Simulation summary

[ωB97M-V//ωB97X-D3(BJ)] the gas-phase dissociative electron attachment e⁻ + Ni(EtCp)(OH) → Ni(OH) + EtCp⁻ (remark: not checked against measurements): thermochemical onset at 0 K = 1.73 eV
[CCSD(T)//ωB97X-D3(BJ)] TaBr₄⁻ formation by electron attachment to gas-phase TaBr₅ with loss of a neutral bromine atom (remark: not checked against measurements; a large triples correction): thermochemical onset at 0 K = 0.67 eV
[PBE0-D3(BJ)//ωB97X-D3(BJ)] gas-phase dissociative ionization e⁻ + InF3(NCMe) → InF3⁺ + MeCN + 2 e⁻, NCMe: acetonitrile (remark: not checked against measurements): thermochemical onset at 0 K = 13.87 eV
[r²SCAN-D4//ωB97X-D3(BJ)] gas-phase dissociative ionization e⁻ + Zr(allyl)Cl3 → Zr(allyl)Cl2⁺ + Cl + 2 e⁻ (remark: not checked against measurements): thermochemical onset at 0 K = 11.35 eV
[ωB97M-V//ωB97X-D3(BJ)] electron-induced heterolytic cleavage GeOI₂ → GeI₂⁺ + O⁻ in the gas phase (remark: not checked against measurements): thermochemical onset at 0 K = 10.91 eV
[B2GP-PLYP-D3(BJ)//ωB97X-D3(BJ)] SnCl₂(NSi₂H₆)⁻ formation by electron attachment to gas-phase SnCl₃(NSi₂H₆) with loss of a neutral chlorine atom (remark: not checked against measurements): thermochemical onset at 0 K = -0.33 eV
[CCSD(T)//ωB97X-D3(BJ)] SiH(CF₃)⁺ formation from gas-phase SiH₂(CF₃) (e⁻ + SiH₂(CF₃) → SiH(CF₃)⁺ + H + 2e⁻) (remark: not checked against measurements): thermochemical onset at 0 K = 12.45 eV
[PBE0-D3(BJ)//ωB97X-D3(BJ)] gas-phase dissociative ionization e⁻ + B(O)Me → BO + CH3⁺ + 2 e⁻ (remark: not checked against measurements): thermochemical onset at 0 K = 14.85 eV
[ωB97M-V//ωB97X-D3(BJ)] gas-phase dissociative electron attachment e⁻ + BeMe2 → BeMe + CH3⁻ (remark: not checked against measurements): thermochemical onset at 0 K = 4.09 eV
[ωB97M-V//ωB97X-D3(BJ)] gas-phase dissociative ionization e⁻ + SiEt(OMe)2 → SiEt(OMe) + OCH3⁺ (rearranged) + 2 e⁻ (remark: not checked against measurements): thermochemical onset at 0 K = 10.35 eV
[r²SCAN-D4//ωB97X-D3(BJ)] gas-phase dissociative ionization e⁻ + Sn(OtBu)4 → Sn(OtBu)3 + OtBu⁺ (rearranged) + 2 e⁻ (remark: not checked against measurements): thermochemical onset at 0 K = 8.98 eV
[PBE0-D3(BJ)//ωB97X-D3(BJ)] gas-phase dissociative ionization e⁻ + SiMe2(OSiMe3) → SiMe(OSiMe3)⁺ + CH3 + 2 e⁻ (remark: not checked against measurements): thermochemical onset at 0 K = 9.81 eV